Task: estimate the HISS result for Mg on Ga's site with added H near the interface of Al2O3 on GaN(0001) (3.5 Å into the GaN from interface 1, the Ga face, (0001), of GaN against Al2O3) (remark: one site in one model; shallow levels aren't counted; its depth differs with its charge).
Answer: stable charge across the gap of GaN 0.00 e